First-principles data

Task: estimate the r2SCAN+rVV10 result for Pm-3m Ba3SnO(110) on C2/m Lu2Si2O7(110) (remark: this method failed a lab check: work of separation).
Answer: ideal work of separation (W_sep) 0.608 J/m^2

Q: What does r2SCAN+rVV10 give for the trigonal SrSb2O6(11-20)/zircon-type TaBO4(110) interface?
A: The ideal work of separation (W_sep) is 1.64 J/m^2, the minimum atom–atom distance between film and substrate is 1.94 Å and the interfacial dipole is -1.46 eV.

Task: estimate the r2SCAN+rVV10 result for the tetragonal MgAs4(103)/kesterite-type Cu2ZnSnS4(100) interface.
Answer: ideal work of separation (W_sep) 1.01 J/m^2, minimum atom–atom distance between film and substrate 2.31 Å and interfacial dipole 0.0429 eV

Task: estimate the r2SCAN+rVV10 result for the cubic Nb3Pt(111)/hexagonal CaAgP(10-10) interface (remark: this method failed a lab check: work of separation).
Answer: ideal work of separation (W_sep) 3.01 J/m^2